Compound, Method, C-Cl bond length in the transition state (breaking bond) [angstrom], "Absolute value of the transition-state imaginary frequency, frozen slab [cm⁻¹]", Bader charge on the adsorbate in the transition state (net) [e], "ZPE correction to E_a,fwd [eV]"
the reaction CH3Cl* → CH3* + Cl* on Al-terminated θ-CuAl2(001), rev-vdW-DF2, 2.39, 264, -0.59, -0.11
decomposition of chemisorbed or physisorbed CH3Cl to surface-bound CH3 and Cl on Al/Ir-terminated IrAl(110), rev-vdW-DF2, 2.63, 153, -0.46, -0.13
CH3Cl* → CH3* + Cl* on the Ni/Si-terminated NiSi(010) surface (lattice parameters b < a < c), rev-vdW-DF2, 2.40, 269, -0.47, -0.12
the reaction CH3Cl* → CH3* + Cl* on N-terminated ε-TaN(10-11), rev-vdW-DF2, 2.44, 229, -0.48, -0.11